Calculated properties

When FeCl2F2 in Cmmm is calculated with r2SCAN+U+rVV10 shifted to the HSE06 gap, the refractive index at 589 nm (along a) is 1.63, the refractive index at 589 nm (along b) is 2.04 and the refractive index at 589 nm (along c) is 8.50.